Calculations on the recoil ejection of SiH from the surface of initially bare Si(111), with adatoms and rest atoms (2×2), then modified (added H: 2.6 per nm²) (kick along the outward normal to the group SiH as a whole, which has 3 Si-Si bonds to the surface and whose Si lies 2.86 Å below the highest atom, 1.54 nm² cell at 0 K, one trajectory after a recoil of 8.937 eV) with r2SCAN molecular dynamics yield a restoring force on the SiH group at t = 7.12 fs of 3.55 eV/Å, a restoring force on the SiH group at t = 14.88 fs of 5.09 eV/Å, a restoring force on the SiH group at t = 24.45 fs of 3.91 eV/Å, a restoring force on the SiH group at t = 36.15 fs of 1.99 eV/Å, a restoring force on the SiH group at t = 52.06 fs of 1.46 eV/Å and a restoring force on the SiH group at t = 75.76 fs of 0.73 eV/Å.